First-principles data

A (100) slab of TaNb2Mo5 intermetallic (I4/mmm, No. 139) (6.7 Å thick) was studied in r2SCAN meta-GGA, where its mean distance to the closest neighbouring atom equals 2.711 Å, its film thickness (nucleus to nucleus) equals 4.507 Å and its separation of the closest pair of atoms equals 2.649 Å.
Al3GaAs3Sb (11-20) (P3m1, No. 156) (4.1 Å thick) was studied in HSE06 hybrid DFT, where its mean distance to the closest neighbouring atom equals 2.425 Å, its film thickness (nucleus to nucleus) equals 2.949 Å and its separation of the closest pair of atoms equals 2.393 Å.
Within r2SCAN meta-GGA, a (100) slab of Hf2In5 intermetallic (P4/mbm, No. 127) (10.2 Å thick) is found to have a mean distance to the closest neighbouring atom of 2.966 Å, a film thickness (nucleus to nucleus) of 9.357 Å and a separation of the closest pair of atoms of 2.828 Å.
Within DFT (PBEsol), a thin film exposing the (100) face of BaAg3In intermetallic (ca. 8 Å thick, outermost silver exchanged for copper) is found to have a mean distance to the closest neighbouring atom of 2.721 Å, an out-of-plane distance between the outermost atoms of 4.974 Å and a shortest interatomic distance between a substituted site and the remainder of the film of 2.507 Å.
Within DFT (PBEsol), a (11-20) slab of Fe2Co intermetallic (P-6m2, No. 187) (4.9 Å thick) (remark: doubtful) is found to have a mean distance to the closest neighbouring atom of 2.334 Å, a film thickness (nucleus to nucleus) of 3.871 Å and a separation of the closest pair of atoms of 2.320 Å.
Within r2SCAN+D3(BJ), a freestanding sheet of VHf2S4Se2 (C2/m, No. 12) (1 layer thick) is found to have a mean distance to the closest neighbouring atom of 2.475 Å, an out-of-plane distance between the outermost atoms of 3.165 Å, a length of lattice vector a of 3.606 Å and a b of 18.49 Å.
The (100) surface of Pb4SnSe5 (Immm) (6.4 Å film) was studied in r2SCAN meta-GGA, where its mean distance to the closest neighbouring atom equals 2.889 Å, its film thickness (nucleus to nucleus) equals 4.306 Å and its separation of the closest pair of atoms equals 2.718 Å.
Within DFT (PBEsol), a thin film exposing the (10-10) face of RbVBr3 (rubidium vanadium bromide) (ca. 13 Å thick, outermost rubidium exchanged for cesium) is found to have a mean distance to the closest neighbouring atom of 2.794 Å, an out-of-plane distance between the outermost atoms of 10.48 Å and a shortest interatomic distance between a substituted site and the remainder of the film of 3.521 Å.